DFT results

When a single phosphorus adatom supported on monolayer HfS2 in the 1T phase is calculated with r²SCAN+rVV10, the distance to the nearest S atom (at the easiest hop's saddle) is 2.08 Å, the height above the clean surface's outermost atom (at the easiest hop's saddle) is 0.86 Å, the Bader charge (at the easiest hop's saddle) is 0.02 e and the magnitude of its Hirshfeld spin moment (at the easiest hop's saddle) is 0.32 μB.